First-principles data

When Ag₉Se₉₁ glass (at.%) is calculated with r2SCAN with HSE06's shift (remark: a learned potential made the glass), the refractive index at 1550 nm is 3.130.

When Ge₄₃Se₄₀S₁₇ glass (at.%) is calculated with r2SCAN with HSE06's shift (remark: a learned potential made the glass), the refractive index at 1550 nm is 2.928.

When Ge₄₅As₈Se₂₈S₁₉ glass (at.%) is calculated with r2SCAN with HSE06's shift (remark: a learned potential made the glass), the refractive index at 1550 nm is 3.268.

We ran r2SCAN with HSE06's shift on amorphous Sb60Ge10Se30 (remark: a learned potential made the glass) and found that its refractive index at 1550 nm is 5.163.

We ran r2SCAN with HSE06's shift on Ge₄₄Si₂₃Se₃₃ glass (at.%) (remark: a learned potential made the glass) and found that its refractive index at 1550 nm is 3.807.

When amorphous Ge33Te67 is calculated with r2SCAN with HSE06's shift (remark: a learned potential made the glass), the refractive index at 1550 nm is 4.519.

We ran r2SCAN with HSE06's shift on Ge₂₂Sb₂₂Te₅₆ glass (at.%) (remark: a learned potential made the glass) and found that its refractive index at 1550 nm is 4.992.

When Si₃₇As₂₈Sb₅Se₃₀ glass (at.%) is calculated with r2SCAN with HSE06's shift (remark: a learned potential made the glass), the refractive index at 1550 nm is 3.002.

We ran r2SCAN with HSE06's shift on Ge₉Sb₁₅Te₃₂S₄₄ glass (at.%) (remark: a learned potential made the glass) and found that its refractive index at 1550 nm is 3.321.

We ran r2SCAN with HSE06's shift on amorphous Ge5S76Se19 (remark: a learned potential made the glass) and found that its refractive index at 1550 nm is 2.134.

When Ge₂₈As₂₇Te₁₄S₃₁ glass (at.%) is calculated with r2SCAN with HSE06's shift (remark: a learned potential made the glass), the refractive index at 1550 nm is 3.172.

We ran r2SCAN with HSE06's shift on Ge₃₂Se₆₈ glass (at.%) (remark: a learned potential made the glass) and found that its refractive index at 1550 nm is 2.526.

When Ge₃₂Te₃₄Se₃₄ glass (at.%) is calculated with r2SCAN with HSE06's shift (remark: a learned potential made the glass), the refractive index at 1550 nm is 3.371.

When Ge₂₄Se₇₆ glass (at.%) is calculated with r2SCAN with HSE06's shift (remark: a learned potential made the glass), the refractive index at 1550 nm is 2.428.

We ran r2SCAN with HSE06's shift on amorphous Si37Ge23Te40 (remark: a learned potential made the glass) and found that its refractive index at 1550 nm is 3.935.

We ran r2SCAN with HSE06's shift on Sb₅₉Te₂₃Se₁₈ glass (at.%) (remark: a learned potential made the glass) and found that its refractive index at 1550 nm is 5.356.